VBrCl (Cm) (at 1.5 GPa) was studied in DFT-LDA, where its largest spin moment on one atom equals 2.467 μB.